DFT results

uranyl difluoride (R-3m) by r2SCAN+rVV10 → exfoliation energy per unit area 12.5 meV/Å², exfoliation energy per atom 38 meV/atom, monolayer ionization potential 9.21 eV
Ba8Pt3Au (R-3m) by r2SCAN+rVV10 → exfoliation energy per unit area 31.3 meV/Å², exfoliation energy per atom 191 meV/atom, monolayer density of states at the Fermi level 0.91 per eV per atom, work function W of the 2D sheet 2.67 eV, M_tot (monolayer) 1.04 μB per formula unit